Simulation summary

DFT-r2SCAN gives La3BeCrS7 (P63) a minimum Be–S interatomic distance of 2.10 Å, a minimum Cr–S interatomic distance of 2.42 Å and a minimum La–S interatomic distance of 2.80 Å.

DFT-r2SCAN gives PbTaF<sub>7</sub> (lead tantalum fluoride) (No. 11) a minimum Ta–F interatomic distance of 1.91 Å and a minimum Pb–F interatomic distance of 2.48 Å.